(10-10)-oriented Bi2BaLi4 surface (R-3m), 7.0 Å thin film / HSE06 (remark: doubtful: it includes the strain energy of another functional's geometry) / surface formation energy: 0.69 J/m2
GeHfO3 (R3m), tantalum on the hafnium site, 1 of 9 replaced / r²SCAN / net spin magnetisation per cell: 0.998 μB / maximum site-projected spin moment: 0.584 μB
Cu9NiPt2 (P-3m1) / HSE06 (remark: doubtful: it includes the strain energy of another functional's geometry) / enthalpy of formation: -0.09 eV per atom
ZrHf5S2Se10 (P1) / r2SCAN+D3(BJ) / volume: 24.7 Å3/atom
MnCo2Al3 (P4/mmm) / HSE06 / N(E) within ~0.4 eV of EF: 0.224 states/eV per atom / spin polarization near EF: -16.00 % / maximum site-projected spin moment: 3.222 μB
PbCaGeO4 (Fdd2) / LDA / conduction-band effective mass: 1.23 mₑ
ZnWNb14 (P4/mmm), neutral vacancy on the niobium sublattice (site 1 of 5), 32-atom cell, μi = μi(pure element) / r²SCAN / formation energy: 2.60 eV
(110)-oriented PdLa3 surface (Cmcm), 11.0 Å thin film / PET-OMat-S (machine-learned potential) / surface formation energy: 0.85 J/m2
AlGa2Pt2 (P-3m1), tin on the gallium site, 1 of 18 replaced / r2SCAN-L / N(E) within ~0.4 eV of EF: 0.200 states/eV per atom
(110)-oriented MoWSi2 surface (P4mm), 8.9 Å thin film / optB86b-vdW / WF: 4.66 eV
Ti2TaW2Mo4 (C2/m) / HSE12s / N(E) within ~0.2 eV of EF: 0.662 states/eV per atom
Zr2Hf3S5Se5 (Cm), freestanding sheet, 1 ML / LDA / harmonic average of the effective mass of holes over crystal directions: 0.185 mₑ